DFT results

## ordered Ba0.5Ca0.5N2 (C2/m, monoclinic)
PBEsol results
resistivity at 300 K of a square wire 8 nm wide: 25.7 μΩ cm

## Li2CaO (P4/nmm)
PBEsol results
resistivity at 300 K of a square wire 8 nm wide: 28.7 μΩ cm

## NbSiB (Cmcm, orthorhombic)
PBEsol results
resistivity at 300 K of a square wire 8 nm wide: 23.4 μΩ cm

## Sc2CuN (P4/mmm)
PBEsol results
resistivity at 300 K of a square wire 8 nm wide: 26.0 μΩ cm